First-principles data

## orthorhombic SmRhIn2 (#63)
r²SCAN results
mean atoms-in-molecules (AIM) charge on Sm: 1.48 e
mean atoms-in-molecules (AIM) charge on Rh: -1.28 e
mean atoms-in-molecules (AIM) charge on In: -0.10 e

## orthorhombic HfFe2SiC (#63)
r²SCAN results
Fe spin moment magnitude (with SOC): 1.73 μ_B

## tetragonal Sr2MgGeN (#123)
r²SCAN results
absorptive part of the interband relative permittivity at 3 eV: 10
absorptive part of the interband relative permittivity at 5 eV: 5.1

## Ba2RhAuN (P4/mmm)
r2SCAN+rVV10 results
formation energy per atom: -0.72 eV atom⁻¹